Simulation summary

| formula | space group | case | method | remark | result |
|---|---|---|---|---|---|
| diamond cubic Si | Fd-3m | Ga on Si's site next to interstitial Cr, charge 0, spin 5/2, about C3v symmetry, nucleus: Cr with 9 Si at 2.50 to 2.76 Å and 1 Ga at 2.51 Å, part of the defect and with the most spin | HSE06 | not checked against measurements | CQ(⁵³Cr) 3.07 MHz; nuclear quadrupole coupling asymmetry η 0.00 |
| cassiterite (tin dioxide) | - | Cr replacing Sn, charge -1, spin 3/2, about D2h symmetry, nucleus: Cr with 6 O at 2.02 to 2.03 Å, part of the defect and with the most spin | r²SCAN on HSE06 geometries | not checked against measurements | CQ(⁵³Cr) -4.55 MHz |